tetragonal TiIr, Ti 2p, reference: titanium, in space group 194 by r²SCAN → binding energy with respect to EF 454.33 eV, core-level shift (CLS) 0.53 eV, initial-state contribution to the core-level shift 0.58 eV, screening correction to the initial-state core-level shift -0.05 eV
titanium vanadium nitride (TiV₃N₄) (space group Pm-3m, No. 221), N 1s, reference: TiN, in space group 225 by r²SCAN → binding energy with respect to EF 396.87 eV, core-level shift (CLS) -0.30 eV, initial-state contribution to the core-level shift -0.20 eV, screening correction to the initial-state core-level shift -0.10 eV
SrMgSn intermetallic (space group Pnma, No. 62), Sr 3d5/2 by HSE06 (remark: The crystal has few states at the Fermi level, so the lifted electron may raise that level in the supercell, and the energy with it. In r2SCAN such crystals' lines lay up to 0.8 eV above those with the electron taken out) → binding energy with respect to EF 132.90 eV
Ta₃SiN₄ (space group Pm-3m, No. 221), N 1s, reference: TiN, in space group 225 by r²SCAN → binding energy with respect to EF 398.37 eV, core-level shift (CLS) 1.20 eV, initial-state contribution to the core-level shift 1.18 eV, screening correction to the initial-state core-level shift 0.03 eV
chromium rhodium telluride (CrRh₂Te₄) (space group C2/m, No. 12), Rh 3d, reference: rhodium, in space group 225 by r²SCAN → binding energy with respect to EF 307.18 eV, core-level shift (CLS) -0.02 eV, initial-state contribution to the core-level shift -0.26 eV, screening correction to the initial-state core-level shift 0.24 eV
nickel platinum silicide (NiPtSi₂) (space group P2₁/m, No. 11), Pt 4f7/2 by HSE06 → binding energy with respect to EF 71.87 eV
titanium niobium nitride (TiNbN₂) (space group P4/mmm, No. 123), Nb 3d5/2 by HSE06 → binding energy with respect to EF 203.20 eV
palladium selenide (Pd₄Se) (space group P-42₁c, No. 114), Pd 3d, reference: palladium, in space group 225 by r²SCAN → binding energy with respect to EF 335.56 eV, core-level shift (CLS) 0.48 eV, initial-state contribution to the core-level shift -0.05 eV, screening correction to the initial-state core-level shift 0.53 eV
yttrium boride (YB₁₂) (space group Fm-3m, No. 225), B 1s, reference: ZrB2, in space group 191 by r²SCAN → binding energy with respect to EF 187.05 eV, core-level shift (CLS) -0.85 eV, initial-state contribution to the core-level shift -0.93 eV, screening correction to the initial-state core-level shift 0.08 eV
VO₂(M1) (space group P2₁/c, No. 14), O 1s, reference: IrO2, in space group 136 by r²SCAN → binding energy with respect to EF 528.88 eV, core-level shift (CLS) -1.12 eV, initial-state contribution to the core-level shift -1.42 eV, screening correction to the initial-state core-level shift 0.30 eV
LaMn2GeP (space group I4mm), P 2p core level, reference: CoP, in space group 62 by r²SCAN → binding energy with respect to EF 128.57 eV, core-level shift (CLS) -0.93 eV, initial-state contribution to the core-level shift -0.99 eV, screening correction to the initial-state core-level shift 0.07 eV
Ni3N (space group P6322), N 1s core level, reference: TiN, in space group 225 by r²SCAN → binding energy with respect to EF 398.36 eV, core-level shift (CLS) 1.19 eV, initial-state contribution to the core-level shift 1.49 eV, screening correction to the initial-state core-level shift -0.29 eV
V2GaC (space group P63/mmc), C 1s core level, reference: graphite, in space group 194 by r²SCAN → binding energy with respect to EF 282.55 eV, core-level shift (CLS) -1.85 eV, initial-state contribution to the core-level shift -0.71 eV, screening correction to the initial-state core-level shift -1.15 eV
ScNi intermetallic (space group Pm-3m, No. 221), Ni 2p, reference: NiAl, in space group 221 by r²SCAN → binding energy with respect to EF 852.47 eV, core-level shift (CLS) -0.33 eV, initial-state contribution to the core-level shift -0.07 eV, screening correction to the initial-state core-level shift -0.26 eV
strontium palladium platinum silicide (SrPdPtSi₂) (space group I-4m2, No. 119), Pt 4f7/2 by HSE06 → binding energy with respect to EF 70.78 eV
η-Ti₄Cu₂O, Cu 2p, reference: copper, in space group 225 by r²SCAN → binding energy with respect to EF 933.42 eV, core-level shift (CLS) 0.72 eV, initial-state contribution to the core-level shift 1.23 eV, screening correction to the initial-state core-level shift -0.51 eV
D8m Mo₅Si₃, Mo 3d, reference: molybdenum, in space group 229 by r²SCAN → binding energy with respect to EF 227.66 eV, core-level shift (CLS) -0.24 eV, initial-state contribution to the core-level shift -0.08 eV, screening correction to the initial-state core-level shift -0.16 eV
molybdenum boride (Mo₃B₂) (space group P4/mbm, No. 127), B 1s by HSE06 → binding energy with respect to EF 188.28 eV
YTi₂Al₂₀ intermetallic (space group Fd-3m, No. 227), Ti 2p3/2 by HSE06 → binding energy with respect to EF 453.27 eV
beta-Mn₃Al₉Si, Mn 2p3/2 by HSE06 → binding energy with respect to EF 637.34 eV
AlTi₄N₃ MAX phase, N 1s, reference: TiN, in space group 225 by r²SCAN → binding energy with respect to EF 397.41 eV, core-level shift (CLS) 0.24 eV, initial-state contribution to the core-level shift 0.10 eV, screening correction to the initial-state core-level shift 0.14 eV
L12 TiAl3 (space group Pm-3m), Al 2p3/2 core level by HSE06 → binding energy with respect to EF 72.86 eV
rock salt HfN (space group Fm-3m, No. 225), N 1s, reference: TiN, in space group 225 by r²SCAN → binding energy with respect to EF 397.84 eV, core-level shift (CLS) 0.67 eV, initial-state contribution to the core-level shift 0.57 eV, screening correction to the initial-state core-level shift 0.10 eV
scandium ruthenium boride (ScRu₄B₄) (space group I4₁/acd, No. 142), Ru 3d, reference: ruthenium, in space group 194 by r²SCAN → binding energy with respect to EF 279.50 eV, core-level shift (CLS) -0.50 eV, initial-state contribution to the core-level shift -0.69 eV, screening correction to the initial-state core-level shift 0.18 eV